Computed values

I6MgNaSb (P312) | LDA (remark: doubtful: it includes the strain energy of another functional's geometry) | formation energy: -1.1 eV per atom
MoNbPt6 (P4/mmm) | MACE-MPA-0 (machine-learned potential) | formation energy: -0.3 eV per atom
TiBi2Sb (Cmc21) | SCAN (remark: doubtful: it includes the strain energy of another functional's geometry) | formation energy: -0.1 eV per atom
Co2Pt3 (Cmmm) | AM05 (remark: doubtful: it includes the strain energy of another functional's geometry) | formation energy: 0.0 eV per atom
Sr3As2 (R-3c) | optB86b-vdW (remark: doubtful: it includes the strain energy of another functional's geometry) | formation energy: -1.1 eV per atom; vs measured: Sr3As2 (phase not stated): formation enthalpy = -147.3 kcal/mol, or -1.278 eV/atom (298 K)
AuCd2In2Ru (P4/mmm) | r2SCAN | formation energy: 0.0 eV per atom
Ni5Si (Pmmn), spins ferromagnetic | MS-PBEl (remark: doubtful: it includes the strain energy of another functional's geometry) | formation energy: -0.3 eV per atom
Au4W (R-3m) | PET-OMat-S (machine-learned potential) | formation energy: 0.2 eV per atom
HfPt2Se8Sn (P2/m) | LDA (remark: doubtful: it includes the strain energy of another functional's geometry) | formation energy: -0.6 eV per atom
SnSi3CGe3 (P3m1) | r2SCAN | formation energy: 0.2 eV per atom
BiInS2 (P2/c) | r2SCAN (remark: doubtful: it includes the strain energy of another functional's geometry) | formation energy: -0.5 eV per atom
SrCaNI (R3m) | HSE06 | formation energy: -1.2 eV per atom
Ag2CuNi3Sn2 (Pm) | OFR2 (remark: doubtful: it includes the strain energy of another functional's geometry) | formation energy: 0.0 eV per atom
Cl6MgTi (R-3) | HSE06 | formation energy: -1.7 eV per atom
HfNiSi4Ti2 (Pm) | MACE-MPA-0 (machine-learned potential) | formation energy: -0.6 eV per atom
CaCu2Zn3O6 (P31m) | BLYP (remark: doubtful: it includes the strain energy of another functional's geometry) | formation energy: -1.5 eV per atom